DFT-r2SCAN predicts that Ca2Zn4Al3Ga in C222 has a density of states within about 0.4 eV of the Fermi energy of 0.327 states/eV per atom, an arithmetic mean of the Voigt and Reuss shear moduli of 41.68 GPa, a Young's modulus (Voigt–Reuss–Hill average) of 103.9 GPa, a highest Gamma-point phonon wavenumber of the calculated cell of 291.4 cm-1, an E_mix (ref. CaZn2Al2 and CaZn2Ga2, both I4/mmm) of -0.936 meV/atom and a νH of 0.246.
DFT-PBEsol predicts that MgLaAg2Al in I-4m2 (on the lattice of MgLaCu2Al) has a lowest zone-center optical phonon frequency (negative if imaginary) of 91.42 cm-1.